At the r²SCAN+U level, triclinic CrHf(BO$_{3}$)$_{2}$ [P$\bar{1}$, no. 2] shows a max. atomic moment of 3.21 μB, a magnetic polarization J of 0.00 T and an E(lowest non-FM order) − E(FM) of -1.1 meV per magnetic atom.
At the r²SCAN+rVV10 level, orthorhombic Ca$_{3}$Mn$_{3}$SnGe$_{2}$ [Cmme, no. 67] shows a max. atomic moment of 3.94 μB, a magnetic polarization J of 0.00 T and an E(lowest non-FM order) − E(FM) of -287 meV per magnetic atom.
According to r²SCAN+U, NaMo2O2(PO4)(P2O7) [P-1] (remark: the magnetic order is undecided) has a max. atomic moment of 0.44 μB, a magnetic polarization J of 0.00 T and an E(lowest non-FM order) − E(FM) of -3 meV per magnetic atom.
At the DFT (r2SCAN) level, orthorhombic HfMnB$_{4}$ [Pbam, no. 55] shows a max. atomic moment of 1.67 μB, a magnetic polarization J of 0.00 T, an abs(P(E$_{F}$)) of 0.0 % and an E(lowest non-FM order) − E(FM) of -11 meV per magnetic atom.